First-principles data

W₂NCl₈ (P-1) by LDA => density of states within about 0.4 eV of the Fermi energy 0.616 states/eV per atom
PbZnCa, (10-10) slab, around 12 Å in thickness by HSE06 => density of states within about 0.2 eV of the Fermi energy 0.338 states/eV per atom
AgMo₆ (Fmmm), (100) slab, 7.8 Å slab by PET-OMAD-S (machine-learned potential) => surface energy σ 3.00 J m-2
AgZn2MnS4 (I-42m), Sb substituting for S, 1 in 16 by HSE06 => total spin magnetic moment of the cell 15 Bohr magnetons, maximum site-projected spin moment 4.147 Bohr magnetons
AuMn₄C₂As (P-6m2), neutral carbon vacancy (V_{C}), 32 atoms per supercell by PBEsol+DMFT => largest local d moment surviving at long times in the paramagnet 3.218 Bohr magnetons, largest instantaneous d-shell moment m_inst 3.449 Bohr magnetons
Ga₂PtHf₂ (C2/m), (100) slab, 9.0 Å slab by WC (remark: doubtful: it includes the strain energy of another functional's geometry) => surface energy σ 1.97 J m-2
HgCs₂F₄ (I4/mmm), rubidium at the cesium position (Rb_{Cs}), with 25% rubidium by DD-r2SCANH => theoretical max. energy gap near EF 6.040 eV, theoretical energy gap between occupied and unoccupied states 6.040 eV
Au₃RbSi (R3m), (11-20) slab, 10.2 Å slab by PBEsol => average nearest-neighbor distance ⟨dNN⟩ 2.582 Å, vertical distance between the film's topmost and bottommost nuclei 10.46 Å, shortest interatomic distance 2.337 Å
Cu₅Pd (Cmmm) by r2SCAN+SOC => density of states within about 0.4 eV of the Fermi energy 0.301 states/eV per atom
Zn₂Cd₂S₃Te (R3m), (11-20) slab, 8.1 Å slab by WC => conduction band minimum below the vacuum level 3.79 eV
YSi2 (P6/mmm), Ca substituting for Y, 1 in 8 by PBEsol => substitution energy E_sub 0.77 eV
B2 RuTi, yttrium at the ruthenium position (Y_{Ru}), substitution level 1/16 by r2SCAN => density of states within about 0.4 eV of the Fermi energy 0.446 states/eV per atom
Al₃CuNi₂ (P4/mmm) by PBEsol => volume per atom 12.1 Å³ per atom
Pd₄BaGe₄ (I4/m), (101) slab, 8.3 Å slab by MS-PBEl => workfunction 2.93 eV
GdCuGa3 (I4mm), (100) surface, 8.2 Å film by r2SCAN => density of states within about 0.2 eV of the Fermi energy 0.473 states/eV per atom, electron spin polarization in an energy window around EF -16.15 %, maximum site-projected spin moment 6.868 Bohr magnetons
Al₂InSc₄N₇ (R-3m) by HSE06 => theoretical max. energy gap near EF 1.831 eV, theoretical energy gap between occupied and unoccupied states 1.831 eV